DFT results

r2SCAN+rVV10 predicts that m-ZrO2(-111) with 4.5 bridging OH nm⁻², after Cl substitution of 3.0 OH nm⁻² (1.33 nm² slab cell) (remark: from a provisional projection) has a mean Cl-Zr ICOHP (added Cl bonded to 1 Zr) of -3.18 eV and a mean Cl-Zr bond order ICOBI (added Cl bonded to 1 Zr) of 0.51.